Calculated properties

Calculations on the (100) surface of KCuWS4 (space group I-4) with DFT-r2SCAN yield an E_vac − E_VBM of 5.77 eV.

Calculations on the (101) surface of tetragonal Na3SbS4 (space group P-421c) with DFT-r2SCAN yield an E_vac − E_VBM of 4.98 eV.

Calculations on the (0001) face of ilmenite sodium metaantimonate (space group R-3) with DFT-r2SCAN yield an E_vac − E_VBM of 5.63 eV.

With DFT-r2SCAN, we obtain for the (110) surface of cubic Na3PSe4 (space group I-43m) an E_vac − E_VBM of 4.33 eV.